{"formula": "rhombohedral Sc₂C (discandium carbide)", "sg": "No. 166", "case": "(101̄7) surface", "xc": "DFT-r2SCAN", "work function φ [eV]": 3.14}
{"formula": "trigonal Mg₃Ni₂", "sg": "No. 164", "case": "(101̄0) surface, no spin", "xc": "DFT-r2SCAN", "work function φ [eV]": 3.38}
{"formula": "tetragonal Ba₂O", "sg": "No. 129", "case": "(111) surface", "xc": "r2SCAN+rVV10", "work function φ [eV]": 2.23}
{"formula": "orthorhombic BaCu₆Si₂", "sg": "No. 63", "case": "(021) surface", "xc": "DFT-r2SCAN", "work function φ [eV]": 3.25}
{"formula": "orthorhombic Ga₃Ni₂Pt", "sg": "No. 19", "case": "(013) surface, no spin", "xc": "DFT-r2SCAN", "work function φ [eV]": 4.77}
{"formula": "FeGa", "sg": "Pmna", "case": "(001) surface", "xc": "DFT-r2SCAN", "work function φ [eV]": 4.35}
{"formula": "orthorhombic Ge₃Y", "sg": "No. 63", "case": "(101) surface", "xc": "DFT (LDA)", "work function φ [eV]": 4.03}
{"formula": "full-Heusler Pd₂SnY", "case": "(111) surface", "xc": "DFT-r2SCAN", "work function φ [eV]": 4.48}
{"formula": "Co2HfGa", "sg": "Fm-3m", "case": "(210) surface", "xc": "DFT-r2SCAN", "work function φ [eV]": 4.00}
{"formula": "hexagonal Hf₃N", "sg": "No. 182", "case": "(202̄1) surface", "xc": "DFT-r2SCAN", "work function φ [eV]": 3.17}
{"formula": "CsIn2GaTh3Te3", "sg": "Immm", "case": "(001) surface", "xc": "r2SCAN+rVV10", "work function φ [eV]": 0.75}
{"formula": "monoclinic Er₂Ga₃Pt₉", "sg": "No. 15", "case": "(101̄) surface", "xc": "DFT-r2SCAN", "work function φ [eV]": 4.24}
{"formula": "monoclinic Li₂N₉Sc₃Zr₅", "sg": "No. 10", "case": "(001) surface", "xc": "DFT-r2SCAN", "work function φ [eV]": 2.07}
{"formula": "Ru2ZrGa", "sg": "P4/mmm", "case": "(101) surface", "xc": "DFT-r2SCAN", "work function φ [eV]": 4.21}
{"formula": "monoclinic AsAu₂P₂", "sg": "No. 12", "case": "(001) surface", "xc": "DFT-r2SCAN", "work function φ [eV]": 4.83}
{"formula": "monoclinic N₅O₂Zr₅", "sg": "No. 12", "case": "(101) surface", "xc": "DFT-r2SCAN", "work function φ [eV]": 3.71}
{"formula": "cubic AlNi₂Si₃", "sg": "No. 224", "case": "(100) surface, no spin", "xc": "DFT-r2SCAN", "work function φ [eV]": 4.43}
{"formula": "NbV2Si", "sg": "P42/mmc", "case": "(102) surface", "xc": "DFT-r2SCAN", "work function φ [eV]": 4.18}
{"formula": "cubic BaCuSi", "sg": "No. 198", "case": "(110) surface", "xc": "DFT-r2SCAN", "work function φ [eV]": 2.00}
{"formula": "tetragonal GaO₆Pt₂", "sg": "No. 136", "case": "(110) surface", "xc": "DFT-PBEsol", "work function φ [eV]": 6.84}
{"formula": "monoclinic AlPd₂Si", "sg": "No. 4", "case": "(102̄) surface", "xc": "DFT-r2SCAN", "work function φ [eV]": 4.74}
{"formula": "orthorhombic NbAs (niobium arsenide)", "sg": "No. 59", "case": "(001) surface", "xc": "DFT-PBEsol", "work function φ [eV]": 5.17}
{"formula": "tetragonal IrLaSi₃", "sg": "No. 107", "case": "(100) surface", "xc": "DFT-r2SCAN", "work function φ [eV]": 4.02}
{"formula": "BaScS2", "sg": "R-3m", "case": "(10-17) surface", "xc": "DFT-r2SCAN", "work function φ [eV]": 1.96}